Computed values

Within RPBE ΔSCF on r²SCAN+rVV10 geometries, a surface Al atom (bonded to 6 Ru and 4 Al, and to C of the adsorbate; level with the adsorbate-free surface's top heavy atom) beside reacted ZnMe2 (split into CH3Zn (on Ru) and CH3 (on Al and Ru)) on bare RuAl(110) (coverage 1.00 per nm²) (remark: its lab check passed, but had no case like this; other products may be lower) is found to have a core-level Al 2p3/2 binding-energy shift (relative to the substrate's own line) of 0.66 eV.
(cyclopentadienyl)tris(dimethylamido)hafnium adsorbed on a full inhibitor layer of aniline (bound by aniline + OH* → C6H6N* + H2O; 4.2 per nm²) on amorphous HfO₂ with 6.7 OH per 100 Å² of surface (slab cell with a surface area of 1.19 nm²) was studied in transition-state theory on rev-vdW-DF2//r²SCAN+rVV10 (remark: not checked against measurements; one patch of a glass that a learned potential made; with estimated vibrations), where its log10 of the rate constant of molecular desorption in s⁻¹ (150 °C) equals 12.7.
gaseous SiMe(OH)⁺ (doublet, cation of: hydroxo(methyl)silicon) was studied in ωB97X-D3(BJ), where its Si-C distance equals 1.852 Å, its Si-O distance equals 1.581 Å and its C-Si-O angle equals 114 degrees.
Within HSE06 on r²SCAN geometries, an O atom (bonded to 1 In and 2 Ga; 3.32 Å from the defect) at an O vacancy holding two H (charge +2; as one H on metal and a hydroxyl; the missing O was bonded to 2 In and 1 Zn; nearest metals In at 2.0 Å, In at 2.3 Å, Zn at 2.7 Å, Ga at 3.4 Å and Ga at 3.6 Å) in amorphous InGaZnO4 (remark: such values missed their lab check; a learned potential made the glass; the structure isn't a minimum in HSE06) is found to have a quadrupole coupling C_Q of ¹⁷O of 6.03 MHz.
The reaction Ge-O + H2O → Ge-OH + H-O of one molecule with one Ge-O bond in GeO₂ in the amorphous state (one representative site, d(Ge–O) = 1.75 Å, ∠Ge–O–Ge = 132°, attacked Ge bound to 4 O, leaving O to 2 Ge) was studied in PBE0-D3(BJ) on r²SCAN+rVV10 geometries (remark: barely checked against measurements; a learned potential made the glass; probably about 0.2 eV too low, to judge by coupled cluster on molecules; the attacked bond doesn't fully break), where its transition-state energy (relative to the free gas and the empty glass) equals 0.91 eV.
the intermediate of the aqueous In(OH)₂(H₂O)-SbH₂ + OH⁻ reaction (In–Sb cleavage, InSb cluster model) (3 further explicit waters, etchant at 1 mol/L, hydrolysis; at this point: with the bond broken and no new group other than water on the metal) was studied in B3LYP-D4/C-PCM, where its In-Sb distance (bond to the leaving group) equals 4.386 Å.
Within r²SCAN, P42/nmc tetragonal Hf₀.₅Zr₀.₅O₂ containing 12.5% indium and 12.5% niobium on the metal sites (fully relaxed, single Hf₁₂Zr₁₂In₄Nb₄O₆₄ SQS) (remark: not checked against measurements) is found to have a shortest edge of the pseudocubic cell of 5.076 Å, a middle edge of the pseudocubic cell of 5.082 Å and a longest edge of the pseudocubic cell of 5.279 Å.
heavily doped β-Ga₂O₃ (C2/m) in which Si occupies 2.5% of the Ga positions (N_Si = 9.5×10²⁰ cm⁻³) (dopants: neutral and periodic, site neighbors: 4 O, lattice: undoped r2SCAN, SOC: off) was studied in TASK on r²SCAN geometries (remark: not checked against measurements), where its shift of the valence band edge on doping (aligned at the host's cores) equals -0.025 eV, its spectral weight kept by the valence band edge equals 95 %, its share of the valence band edge on Si equals 0.0 %, its shift of the conduction band edge on doping (aligned at the host's cores) equals -0.054 eV, its spectral weight kept by the conduction band edge equals 99 % and its share of the conduction band edge on Si equals 0.5 %.
rutile-type TiO₂ with 1 Y and 1 V substituted on the Ti sublattice per 8-formula-unit cell (most stable of the configurations tested, unstressed, monoclinic Cm, axes as in ideal rutile with a ≤ b) was studied in r²SCAN+rVV10 (remark: not checked against measurements; functionals give different forms of the rutile cell), where its lattice constant a equals 4.692 Å, its lattice constant b equals 4.692 Å, its lattice constant c equals 3.033 Å, its volume per formula unit equals 33.30 Å³ and its largest deviation of a cell angle from 90° equals 3.9 degrees.
Within r²SCAN+rVV10, a near-interface Ga dangling bond with three N back-bonds at Si₃N₄ on both polar faces of Al₀.₂₅Ga₀.₇₅N (0.6 Å into the Al0.25Ga0.75N from interface 1, the metal face, (0001), of Al0.25Ga0.75N against Si3N4, total charge 0, reaction: Ga• + H2 → Ga-H + H) (remark: one path at one site in one model; the released atom ends up bonded, not free; an end point may not be fully relaxed; more than one step, with one saddle converged; not checked against measurements) is found to have an energy of the transition state relative to the neutral dangling bond alone and H2 in the gas of 0.88 eV.
Within CCSD(T)//ωB97X-D3(BJ), the gas-phase dissociative ionization e⁻ + NOI → NI + O⁺ + 2 e⁻ (remark: not checked against measurements) is found to have a thermochemical threshold energy at 0 K of 18.92 eV.
Si(C₃H₇)(OH)₂-OSiH₃ in an aqueous medium (starting structure, before any attack on the bond at the dash) was studied in ωB97M-V/SMD//B3LYP-D4, where its Si-O Wiberg bond order (bond to the leaving group) equals 0.72, its intrinsic atomic orbital charge on the central Si equals 1.85 e, its intrinsic atomic orbital charge on the leaving O equals -1.02 e, its HOMO energy equals -10.518 eV and its LUMO energy (may be a diffuse state) equals 0.774 eV.